DFT results

Ga_In defect near the interface between amorphous HfO<sub>2</sub> and the amorphous In<sub>2</sub>O<sub>3</sub> beneath it, distance from interface 1 into the amorphous In<sub>2</sub>O<sub>3</sub>: 3.1 Å by HISS (remark: one site in one model; a metastable level in HSE06; the same calculation in HSE06 missed its lab check) → thermodynamic transition level ε(+1/0) relative to the valence band maximum of amorphous In<sub>2</sub>O<sub>3</sub> 1.40 eV